First-principles data

PBEsol, quasi-harmonic to first order gives DyO2Rb (R-3m) a mean linear CTE (300–1000 K, PBEsol) of 14.3 ×10⁻⁶ K⁻¹, an α_L (directional mean, 300 K, PBEsol) of 13.3 ×10⁻⁶ K⁻¹, an average Grüneisen parameter at room temperature (PBEsol) of 1.58, a (∂P/∂T)_V at room temperature from PBEsol of 3.42 MPa/K, an a-axis thermal expansion coefficient at room temperature (PBEsol) of 11.1 ×10⁻⁶ K⁻¹ and a CTE along b at room temperature (PBEsol) of 11.1 ×10⁻⁶ K⁻¹. GGA-PBEsol gives NaPb7S8 (Fm-3m) a crystallographic density D_x of 7.22 g/cc and a DOS(E_F) of 0.45 per eV per atom. r²SCAN predicts that LaO9RbSrTi3 (Cm) has a crystallographic density D_x of 5.45 g/cc and an E_coh of 6.42 eV/atom. r2SCAN+rVV10 predicts that Bi2HgO4 (C2/m) has a crystallographic density D_x of 9.88 g/cc, an energy above the convex hull of competing phases of 12 meV atom⁻¹ and an E_coh of 3.54 eV/atom. r²SCAN gives O4Pb2Ti (I4/mmm) an E_form of -2.08 eV/atom. r²SCAN gives Al2SiW9 (Immm) an E_form of 0.15 eV/atom. HSE predicts that magnesium tungstate (C2) has a calculated minimum direct band gap of 4.86 eV. As measured, MgWO4 (wolframite, P2/c) has a band gap of 4.06 eV (direct, optical absorption). a learned potential, at 300 K with vibrations, on a structure that the potential relaxed and DFT didn't gives Cu4HgP2 (P42/mnm) a mean atomic volume at room temperature from a machine-learned force field with lattice vibrations of 14.61 A^3/atom.